WCr<sub>2</sub>, (10-10)-oriented film, thickness ≈ 8 Å | PBEsol | work function: 4.59 eV
La<sub>2</sub>RuN<sub>3</sub> in No. 71, V<sub>La</sub><sup>0</sup> center, 30-atom supercell, referenced to the pure elements | PBEsol | formation energy: 6.82 eV
RuIr<sub>3</sub>Pt<sub>2</sub>Ni<sub>2</sub>Si<sub>8</sub> in No. 8 | r²SCAN | density: 11.09 g/cm³ | mean distance to the nearest neighbour: 2.390 Å | lattice constant a: 11.66 Å | lattice constant b: 7.089 Å | lattice constant c: 5.929 Å | β of the conventional cell: 120.5 °
orthorhombic BaSrZnP2 (100) in Cmc21, 6.4 Å slab | PET-MAD-S 1.6 (machine-learned potential) | surface energy: 0.83 J/m²